Simulation summary

We ran vdW-DF3-opt1 on S substituting for Te (next to 3 As) in Sn2As2Te5 (No. 164) (1 in 20) (remark: doubtful: it includes the strain energy of another functional's geometry) and found that its substitution energy is -0.02 eV.

When the (001) surface of AlSiP3 (Pnma) (6.1 Å film) is calculated with GGA-PBEsol, the γ_surf is 0.49 J/m^2.